DFT results

| Crystal | Space group | System | Method | Lattice strain Δd/d_0 of the (001) planes [%] |
|---|---|---|---|---|
| tetragonal Pd₂CuGa | P4/mmm | +0.8% biaxial strain parallel to (001) | r²SCAN | -1.095 |
| Mg2SnSiN4 | I-4 | -3% biaxial strain in the (001) plane | r²SCAN | 3.742 |
| Nb3Au2 | I4/mmm | -1% biaxial strain in the (001) plane | r²SCAN | 1.024 |
| Pu3Al | P4mm | +1.2% biaxial strain in the (001) plane | PBEsol | -2.111 |
| tetragonal BaCu₂P₂ | P4/nmm | +1.5% biaxial strain parallel to (001) | r²SCAN | -1.476 |
| FePt3 | I4/mmm | +0.75% biaxial strain in the (001) plane | PBEsol | -0.916 |
| tetragonal TiPt₇ | I4/mmm | +0.5% biaxial strain parallel to (001) | r²SCAN | -0.603 |
| monoclinic SnSbSe₂ | P2₁/m | -1.5% biaxial strain parallel to (001) | r²SCAN | 0.818 |
| tetragonal Fe₆Ga₂N | P4/mmm | +2.4% biaxial strain parallel to (001) | PBEsol | -3.671 |
| tetragonal Li₂MnCl₄ | I4̄2m | +2.4% biaxial strain parallel to (001) | PBEsol | -3.146 |
| tetragonal Ca₂Pd₃AgGa₄ | P4̄m2 | +1% biaxial strain parallel to (001) | r²SCAN | -1.543 |
| LaSc3Co4Ge2Si2 | I4mm | -2% biaxial strain in the (001) plane | r²SCAN | 2.551 |